[rev-vdW-DF2] reaction Rh(hfac)(a) → Rh(a) + hfac(a) on Rh(100), hfac: hexafluoroacetylacetonate: length of the breaking Rh-O bond in the transition state = 2.92 Å, imaginary frequency of the transition state (magnitude, rigid slab) = 29 cm-1, q_ads(TS), net Bader charge = -1.09 e, ZPE difference between transition state and initial state = -0.01 eV